PET-OMAD-S (machine-learned potential) predicts that Cu substituting for Zn (site 1 of 2) in La4Zn3Si5 (space group P-6m2) (1 in 9) has a substitution energy E_sub of -0.05 eV.
DFT (r2SCAN) gives an Ag_{Ti} center in Cu3Au-type TiPt₃ (substituted fraction x = 1/8) an a-axis length of 3.924 Å, an average bond length at the dopant site (12 nearest neighbors) of 2.832 Å and a volumetric strain based on volume per atom of 0.265 %.
TASK predicts that a neutral Cu vacancy in Ca3Mg2Cu2P4 (space group P-3m1) (33-atom cell) (remark: doubtful) has a total spin magnetic moment of the cell of 0.250 μB and a maximum spin magnetic moment on a single atom of 0.034 μB.
AM05 predicts that a Vac_{Se}⁰ center (next to 4 Ni) in cubic AuNi₅Se₈ (space group #216) (28-atom supercell) has a N(E) within ~0.4 eV of E_F of 0.611 states/eV per atom.
hybrid DFT (HSE06) predicts that a Vac_{N}⁰ center (site 2 of 5) in monoclinic Ga₅AlN₅As (space group #8) (vs. pure elements, 36 atoms/cell) (remark: doubtful: it includes the strain energy of another functional's geometry) has a formation energy of 3.51 eV.
HSE06+D3(BJ) predicts that a Vac_{Se}⁰ center (site 4 of 7) in trigonal Hf₂Ta₂SSe₇ (space group #156) (vs. pure elements, 36 atoms/cell) (remark: doubtful: it includes the strain energy of another functional's geometry) has a formation energy of 4.38 eV.
vdW-DF-C09 predicts that a N_{O} center (next to 3 Ge) in orthorhombic TiGeO₄ (space group #47) (6.25% N doping) has a total spin magnetic moment of the cell of 1 μB and a maximum spin magnetic moment on a single atom of 0.830 μB.
DFT-LDA predicts that the (10-10) surface of Pb5CdS6 (space group P-3m1) (7.1 Å film) has a calculated band gap E_g of 0.85 eV.
DFT (PBEsol) predicts that cubic PdIn₂ (space group #225) has a N(E) within ~0.2 eV of E_F of 0.374 states/eV per atom, a mean carrier speed at the Fermi energy of 11.70 10⁵ m/s, a Hill shear modulus of 27.42 GPa, a Hill-averaged Young's modulus of 74.76 GPa, a C11 of 125.0 GPa and a C12 of 74.21 GPa.
MACE-MPA-0 (machine-learned potential) predicts that a Ta_{W} center in tetragonal TiNbWAl₅ (space group #123) (substituted fraction x = 1/4) has a substitution energy E_sub of -0.78 eV.
PET-OMat-S (machine-learned potential) gives orthorhombic KLi₂Sb (100) (space group #59) (14.2 Å thick film) a surface energy γ of 0.45 J/m2.
DFT (r2SCAN) gives a K_{La} center in hexagonal La₃TiBi₅ (space group #193) (substituted fraction x = 1/12) an a-axis length of 9.804 Å, a unit-cell parameter c of 6.533 Å, an average bond length at the dopant site (13 nearest neighbors) of 3.661 Å and a volumetric strain based on volume per atom of 0.433 %.
hybrid DFT (HSE06) gives monoclinic ordered In₀.₆Al₀.₄P (010) (space group #8) (4.0 Å thick film) a surface energy γ of 0.62 J/m2.
DFT (r2SCAN) gives trigonal HfZr₂TaN₄ (space group #156) a N(E) within ~0.4 eV of E_F of 0.324 states/eV per atom.
DFT (r2SCAN) predicts that a Nᵢ⁰ center in rhombohedral Pd₃Tl₂S₂ (space group #166) (vs. pure elements, 28 atoms/cell) has a formation energy of 2.55 eV.
DFT (r2SCAN) predicts that tetragonal Ir₃Ni (110) (space group #123) (3.8 Å thick film) has an electron work function of 5.58 eV.